DFT results

- CsTmMnCl6 [P312, no. 149]: HSE (remark: 4f moments left out) largest sphere-integrated Mn moment magnitude 4.51 μ_B
- Mn(SO4)F [P-1, no. 2]: HSE largest sphere-integrated Mn moment magnitude 3.39 μ_B
- Ca2(O2)F5 [Cmmm]: HSE largest sphere-integrated O moment magnitude 0.30 μ_B
- Sr3NiOs2O9 [P-3m1]: HSE largest sphere-integrated Ni moment magnitude 1.75 μ_B, largest sphere-integrated Os moment magnitude 1.31 μ_B, largest sphere-integrated O moment magnitude 0.17 μ_B
- Ca4MnO5 [I4/m, no. 87]: HSE largest sphere-integrated Mn moment magnitude 4.34 μ_B
- Fe3(HPO4)4·4H2O [P21/c, no. 14]: HSE largest sphere-integrated Fe moment magnitude 4.07 μ_B
- Mn3Cr3V2O16 [P1, no. 1]: HSE largest sphere-integrated Mn moment magnitude 2.72 μ_B, largest sphere-integrated Cr moment magnitude 2.37 μ_B, largest sphere-integrated V moment magnitude 0.15 μ_B, largest sphere-integrated O moment magnitude 0.13 μ_B
- CeInOSe2 [P4/nmm, no. 129]: HSE largest sphere-integrated Ce moment magnitude 0.88 μ_B
- Ce4O3Cl4 [Pmm2, no. 25]: HSE largest sphere-integrated Ce moment magnitude 0.95 μ_B
- green phase BaLu2CuO5: HSE largest sphere-integrated Cu moment magnitude 0.71 μ_B
- Ac2CoFeO6 [P4/mmm]: HSE largest sphere-integrated Fe moment magnitude 3.95 μ_B, largest sphere-integrated Co moment magnitude 0.14 μ_B
- CuNi2Br6 [P-1, no. 2]: HSE largest sphere-integrated Ni moment magnitude 1.64 μ_B, largest sphere-integrated Cu moment magnitude 0.58 μ_B, largest sphere-integrated Br moment magnitude 0.16 μ_B